Compound	Space group	System	lab value	Functional	Remark	Result
PbSb	R3m	-	-	rVV10	-	volume per atom 38 Å^3/atom
Ti2WPt3	P3m1	under 3 GPa	-	r2SCAN-L	-	spin polarization ratio near the Fermi energy 0.71 %; max. atomic spin moment m_s 0.453 Bohr magnetons
C8H9NOS	P-1	under 3 GPa	-	LDA	-	calculated band-gap energy 3.2 eV
SrMgGe4	P6/mmm	-	-	r2SCAN	-	volumetric mass density 5.053 g/cm³; mean nearest-neighbour distance 2.815 angstrom; a 4.745 angstrom; unit-cell parameter c 6.783 angstrom; mean first-shell distance at the Ge site 2.804 angstrom
NaAu5Zn	I-4m2	-	-	PBEsol	-	E_form -0.2 eV/atom
Hg2Mg2SSe3	P3m1	-	-	HSE06	-	volume per atom 27 Å^3/atom
In2Al2BP5	Cm	-1.2% equibiaxial strain in (010)	-	HSE06	-	calculated direct gap E_g,dir 1.510 eV; elastic strain energy 3.692 meV per atom; average in-plane stress (tensile positive) -2.417 GPa
Mg3Hg2Se2Te3	Imm2	-	-	PBEsol	-	harmonic average of the effective mass of holes over crystal directions 0.268 m_e; arithmetic mean of the Voigt and Reuss shear moduli 12.57 GPa; Young's modulus (Voigt–Reuss–Hill average) 34.27 GPa; VRH Poisson's ratio 0.363; v_L (polycrystal) 3.297 km/s
Ge2Mg2SeTe3	P3m1	-	-	rev-vdW-DF2	-	calculated band-gap energy 0.0 eV
ordered GaP0.8As0.2	R-3m	-	-	HSE06	-	density of states N(E) averaged over approximately E_F ± 0.2 eV 0.381 states/eV per atom
Co2Pt2Cu3	C2/m	+0.75% equibiaxial strain in (001)	-	PBEsol	-	calculated band-gap energy 0.0 eV
ScO2	C2/m	-	-	LDA	-	E_form -3.3 eV/atom
TeAsBr	P2_1/m	-	-	RPA@r2SCAN	-	E_form -0.3 eV/atom
CaHfO3	P6_3/mmc	-	-	r2SCAN	-	calculated band-gap energy 4.3 eV
CoNi2Al3	P4/mmm	-	-	r2SCAN	-	elastic constant C33 231.1 GPa; elastic constant C44 143.1 GPa; VRH Poisson's ratio 0.274; v_L (polycrystal) 7.137 km/s; transverse sound velocity v_t of the polycrystalline aggregate 3.982 km/s; Θ_D (elastic) 583.7 K
TaVPd	P4mm	-	-	SG4	-	density of states N(E) averaged over approximately E_F ± 0.2 eV 0.917 states/eV per atom
Sc5OsPd4	P4/mmm	-	-	HISS	-	density of states N(E) averaged over approximately E_F ± 0.2 eV 0.405 states/eV per atom
InGaAlSb3	Cm	under uniaxial strain of -1.5% in the [001] direction	-	HSE06	-	longest Sb–X distance (X = first-shell neighbor) 2.826 angstrom; mean ε_trans 0.486 %
InYTe2	P4/mmm	-	-	SevenNet-0 (machine-learned potential)	-	volume per atom 30 Å^3/atom
Sr4Zr3O10	I4/mmm	under uniaxial strain of +2% in the [110] direction	-	HSE06	-	calculated band-gap energy 4.7 eV
PtFe	R-3m	-	PtFe (CuAuI type, P4/mmm): ordered moment = 2.8 μB (for Fe, 300 K, atomically ordered)	PBEsol	-	density of states N(E) averaged over approximately E_F ± 0.2 eV 0.765 states/eV per atom; avg. Fermi velocity v_F 4.457 10⁵ m/s; spin polarization ratio near the Fermi energy -48.94 %; max. atomic spin moment m_s 2.828 Bohr magnetons
TlGaSeTe	P-6m2	-	-	r2SCAN+D3(BJ)	-	E_form -0.3 eV/atom
La2Pt4InSn3	P-4m2	-	-	MS2	-	R at 589 nm 47.58 %; refractive index n (λ = 589 nm) 2.559; k at 589 nm 2.619; refractive index n (λ = 193 nm) 1.510; k at 193 nm 1.972
B2S2O9	C2	under 1.5 GPa	-	rev-vdW-DF2	doubtful	harmonic average of the effective mass of holes over crystal directions 2.536 m_e
MgCd3ZnS3Se2	Cm	Cm site ordering, fraction of unlike pairs = 37%	-	PBEsol	doubtful: it relaxed to a cell whose proportions differ from the given one's by over 8%	calculated band-gap energy 1.2 eV
BaPbTi2O6	Pmm2	-	-	PBEsol	doubtful	harmonic average of the effective mass of holes over crystal directions 0.874 m_e
ZnTiF6	P-31c	-	-	r2SCAN	-	m_e* 4.53 m_e
MnGeO3	R32	-	-	r2SCAN	not the ground state	bulk modulus B 198 GPa
Ba2Au5BiSb2	P-4m2	-	-	r2SCAN	-	volumetric mass density 10.15 g/cm³; mean nearest-neighbour distance 2.935 angstrom; a 4.904 angstrom; unit-cell parameter c 11.64 angstrom; average nearest-neighbor distance at the 4-coordinate Bi site 3.054 angstrom
PbHg2S3	Cc	-	-	LDA	-	volume per atom 25 Å^3/atom
Ta2Mn2Cr3Ru	Pmmm	-	-	MACE-MPA-0 (machine-learned potential)	without LO-TO splitting	maximum zone-center phonon frequency (no LO-TO splitting) 252 cm^-1
CGe2Si5	Pmm2	-	-	r2SCAN	-	calculated band-gap energy 0.0 eV